ordered NbSe0.5S1.5 (Cm) by rVV10 => density of states within about 0.4 eV of the Fermi level 0.720 states/eV per atom, highest zone-centre vibration of the computed cell 362.4 cm⁻¹
Ta2V3Al (R-3m) by optB88-vdW => density of states within about 0.4 eV of the Fermi level 1.073 states/eV per atom
Sr6Ag3AlSn2 (C2), under uniaxial strain of +1% in the [001] direction by AM05 => density of states within about 0.4 eV of the Fermi level 0.721 states/eV per atom
Al2AuCu9 (P-3m1) by optB88-vdW => density of states within about 0.4 eV of the Fermi level 0.296 states/eV per atom
Ba2SrSi6 (R-3) by PBEsol => density of states within about 0.4 eV of the Fermi level 0.315 states/eV per atom, highest zone-centre vibration of the computed cell 415.9 cm⁻¹, energy of mixing from BaSi2 and SrSi2 in the P-3m1 structure 4.689 meV/atom
CuCo2Ni2 (C2/m) by PBEsol => density of states within about 0.4 eV of the Fermi level 1.070 states/eV per atom, spin polarisation near the Fermi level -54.06 %, highest zone-centre vibration of the computed cell 297.7 cm⁻¹, largest spin moment on one atom 1.651 μB
CdZrZn (P4/nmm) by LDA => density of states within about 0.4 eV of the Fermi level 0.538 states/eV per atom
Hf3VSi2 (Cmmm) by MS0 (remark: doubtful: the average over energy may be far from the value at the Fermi level itself, and can even change the other way) => density of states within about 0.4 eV of the Fermi level 0.626 states/eV per atom